Crystal  Space group  Case  Method  Local magnetic moment on the solute atom [μB]  Defect-induced magnetic moment change ΔM [μB]
ferrite (Fe)  -  Ta on a lattice site (Ta(Fe))  RPBE  -0.6  -3.3
Co  Fm-3m  Y on Co's site  RPBE  -0.3  -4.3